Simulation summary

| formula | symmetry | system | functional | remark | result |
|---|---|---|---|---|---|
| CuNiZn2Ge | P2/c | 2 + 2 superlattice | HSE12s | - | N(E) within ~0.4 eV of EF 0.206 states/eV per atom |
| AuSF | No. 12 | - | rVV10 | - | N(E) within ~0.4 eV of EF 0.575 states/eV per atom |
| GaCoMn2 | No. 216 | - | PBEsol | doubtful | N(E) within ~0.4 eV of EF 0.522 states/eV per atom; DOS spin polarization near EF 54.78 %; maximum local spin moment 2.545 μB |
| Pt2Ni | I4/mmm | - | PBEsol | - | N(E) within ~0.4 eV of EF 1.462 states/eV per atom; DOS spin polarization near EF -28.30 %; maximum local spin moment 0.758 μB; orbital magnetic moment μL of the most magnetic species 0.021 μB |
| GaPdNiBa | No. 11 | superlattice with a 2 + 2 repeat | optPBE-vdW | - | N(E) within ~0.4 eV of EF 0.568 states/eV per atom |
| CoIrW2 | No. 123 | - | PBEsol | - | N(E) within ~0.4 eV of EF 0.599 states/eV per atom |
| RhCoMoTa | No. 47 | - | v2-sregTM | - | N(E) within ~0.4 eV of EF 0.872 states/eV per atom |
| WCrZn2N4 | No. 156 | superlattice with a 2 + 2 repeat | WC | - | N(E) within ~0.4 eV of EF 0.133 states/eV per atom |
| Pt2Rh2CuAl3 | Pmmm | 1 + 1 superlattice | mTASK | - | N(E) within ~0.4 eV of EF 0.243 states/eV per atom |
| PtNiMo2 | No. 25 | superlattice with a 1 + 1 repeat | LDA | - | N(E) within ~0.4 eV of EF 0.770 states/eV per atom |
| AuCuTi | No. 191 | superlattice with a 1 + 1 repeat | HSE06 | - | N(E) within ~0.4 eV of EF 0.512 states/eV per atom |
| TaTiIr10 | Pmmm | 1 + 1 superlattice | LDA | - | N(E) within ~0.4 eV of EF 0.767 states/eV per atom |